Computed values

A Ga atom (with a share of the trapped electrons; neighbours O at 1.87, 1.91, 2.09 and 2.10 Å; nearest metal Zn at 2.50 Å; 1.81 Å from the defect) at an O vacancy (charge 0; the missing O was bonded to 1 Ga and 3 Zn; nearest metals Zn at 1.7 Å, Ga at 1.8 Å, Zn at 2.2 Å, Zn at 3.3 Å and Zn at 3.5 Å) in low-density a-InGaZnO4 (ρ = 5.53 g/cm³) was studied in DFT-r2SCAN (remark: not checked against measurements; a learned potential made the glass; with the core hole its sign may differ), where its initial-state contribution to the Ga 1s binding energy shift from the average over Ga atoms in the defect-free film equals -0.03 eV and its Ga 1s BE shift (initial state only, same atom, defective minus pristine) equals -0.19 eV.